At the a mean-field microkinetic model on r2SCAN+rVV10//rev-vdW-DF2 (worse than guessing on published processes) level, thermal ALD of Mo on Mo(110) from Mo(PF3)6, then NH3, then H2 (doses: 10 Pa for 2 s then 100 Pa for 10 s then 100 Pa for 10 s, with 5 s purges) (remark: this model missed its lab check; no growth of Mo, with solid MoN favoured; that may be false, as this functional puts deposition too far uphill) shows a net Mo loading per cycle at T = 100 °C of 0.00 atoms/nm², a net Mo loading per cycle at T = 200 °C of 0.00 atoms/nm², a net Mo loading per cycle at T = 300 °C of 0.00 atoms/nm² and a net Mo loading per cycle at T = 400 °C of 0.00 atoms/nm².